DFT results

compound, space group, case, lab value, theory, result
Cs2Te3, "Cmc2_1, #36", start: r²SCAN, -, G0W0 from r2SCAN, minimum direct gap from r²SCAN-based G₀W₀ 1.50 eV; G₀W₀/r²SCAN gap difference Eg(direct) − Eg(fundamental) 0.06 eV
RuRh3ZnAl3, R-3m, -, -, r²SCAN, formation energy -0.91 eV/atom
LiMoF6, "Fm-3m, #225", -, -, PBE, largest site-resolved magnetic moment 0.53 μ_B; saturation magnetization 0.09 T; spin polarization ratio at the Fermi energy (absolute value) 100 %; ferromagnetic stabilization energy relative to the lowest competing magnetic order 13 meV per magnetic atom
Ba4MnTaO8, "Cmmm, #65", -, -, r2SCAN+U, magnetic moment 0.00 Bohr magnetons per atom
La2GeI2, "Pmmn, #59", -, -, r2SCAN+rVV10, magnetic moment 0.00 Bohr magnetons per atom
SnBr2, C2/m, -, SnBr2 (Pnma): band gap = 3.4 eV, rVV10, theoretical direct gap Eg^dir 1.91 eV
Cs3InH6, C2/m, -, -, r²SCAN, mass density 3.91 g cm⁻³; cohesive energy Ec 2.03 eV/atom
ZrNi4In, "F-43m, #216", -, -, r²SCAN, largest site-resolved magnetic moment 0.08 μ_B; saturation magnetization 0.03 T; spin polarization ratio at the Fermi energy (absolute value) 19 %